{"formula": "ZnGaAsO", "sg": "Pca21", "xc": "AK13", "mean high-frequency relative permittivity": 7.525, "orientationally averaged refractive index in the long-wavelength limit": 2.743}
{"formula": "TlAlNP", "sg": "Pmc21", "xc": "PET-OMAD-S (machine-learned potential)", "lowest zone-center optical phonon frequency (negative if imaginary) [cm⁻¹]": 48.89}